Calculated properties

| Formula | Symmetry | Case | experimental value | Functional | Result |
|---|---|---|---|---|---|
| TiTaRe2 | Fm-3m | Nb substituting for Ti, 1 in 8 | - | DFT-PBE | substitution energy E_sub 0.27 eV |
| fcc cobalt metal | - | (110) surface plane, 5.0 Å film | Co (Fm-3m): mean surface energy 2.282 J/m² (high temperature, near melting point) | PET-OMat-S (machine-learned potential) | surface energy γ 2.47 J m-2 |